First-principles data

r²SCAN gives AmSbO4 (P2_1/c, monoclinic) a mean Bader atomic volume of americium of 17.4 Å^3, a mean Bader atomic volume of antimony of 9.1 Å^3 and a mean Bader atomic volume of oxygen of 13.2 Å^3.
r²SCAN gives Zr5AuBi3 (P6_3/mcm, hexagonal) a mean Bader atomic volume of zirconium of 17.2 Å^3, a mean Bader atomic volume of gold of 24.6 Å^3 and a mean Bader atomic volume of bismuth of 31.1 Å^3.
r²SCAN predicts that FePtAs6 (C2/m, monoclinic) has a mean Bader atomic volume of iron of 11.3 Å^3, a mean Bader atomic volume of platinum of 19.9 Å^3 and a mean Bader atomic volume of arsenic of 19.4 Å^3.
r²SCAN predicts that Zr2Ni9Zn (P4/mmm) has a mean Bader atomic volume of zirconium of 11.9 Å^3, a mean Bader atomic volume of nickel of 12.5 Å^3 and a mean Bader atomic volume of zinc of 10.7 Å^3.
r²SCAN predicts that Rh17Ge22 (I-42d, tetragonal) has a mean Bader atomic volume of rhodium of 17.1 Å^3 and a mean Bader atomic volume of germanium of 15.1 Å^3.
r²SCAN predicts that Mg6Ag10Ga (P-31m, trigonal) has a mean Bader atomic volume of magnesium of 6.2 Å^3, a mean Bader atomic volume of silver of 24.6 Å^3 and a mean Bader atomic volume of gallium of 25.1 Å^3.
r²SCAN predicts that YAlGe (I4/mmm, tetragonal) has a mean Bader atomic volume of yttrium of 16.3 Å^3, a mean Bader atomic volume of aluminum of 14.6 Å^3 and a mean Bader atomic volume of germanium of 29.9 Å^3.
r2SCAN+U predicts that BaSrCoWO6 (R3m, rhombohedral) has a mean Bader atomic volume of barium of 20.6 Å^3, a mean Bader atomic volume of strontium of 16.6 Å^3, a mean Bader atomic volume of cobalt of 8.8 Å^3, a mean Bader atomic volume of tungsten of 8.3 Å^3 and a mean Bader atomic volume of oxygen of 12.6 Å^3.
r²SCAN gives Ca3Rh2P3 (Cmcm, orthorhombic) a mean Bader atomic volume of calcium of 13.6 Å^3, a mean Bader atomic volume of rhodium of 20.2 Å^3 and a mean Bader atomic volume of phosphorus of 24.1 Å^3.
r²SCAN gives MnIr2 (Pnma, orthorhombic) a mean Bader atomic volume of manganese of 9.4 Å^3 and a mean Bader atomic volume of iridium of 16.0 Å^3.
r²SCAN predicts that MgAu7 (Fm-3m) has a mean Bader atomic volume of magnesium of 5.8 Å^3 and a mean Bader atomic volume of gold of 19.1 Å^3.
r2SCAN+rVV10 gives Ca4Te3 (R-3m, rhombohedral) a mean Bader atomic volume of calcium of 23.2 Å^3 and a mean Bader atomic volume of tellurium of 49.6 Å^3.
r2SCAN+U+rVV10 gives Tl2Cu3Br8 (C2/m, monoclinic) a mean Bader atomic volume of thallium of 23.9 Å^3, a mean Bader atomic volume of copper of 13.5 Å^3 and a mean Bader atomic volume of bromine of 32.6 Å^3.
r2SCAN+rVV10 predicts that Tl2HgSnBr4 (C2/m, monoclinic) has a mean Bader atomic volume of thallium of 29.1 Å^3, a mean Bader atomic volume of mercury of 34.6 Å^3, a mean Bader atomic volume of tin of 23.3 Å^3 and a mean Bader atomic volume of bromine of 35.3 Å^3.
r2SCAN+U+rVV10 predicts that Rb2NaVBr6 (Fm-3m, cubic) has a mean Bader atomic volume of rubidium of 30.1 Å^3, a mean Bader atomic volume of sodium of 8.7 Å^3, a mean Bader atomic volume of vanadium of 10.1 Å^3 and a mean Bader atomic volume of bromine of 38.1 Å^3.
r2SCAN+rVV10 gives LiAgCeCl6 (P-31c, trigonal) a mean Bader atomic volume of lithium of 3.6 Å^3, a mean Bader atomic volume of silver of 18.9 Å^3, a mean Bader atomic volume of cerium of 17.7 Å^3 and a mean Bader atomic volume of chlorine of 29.9 Å^3.